Calculated properties

hybrid DFT (HSE06) gives Mg₃BO₃F₃ in P6₃/m, no. 176 a theoretical least direct gap of 7.61 eV.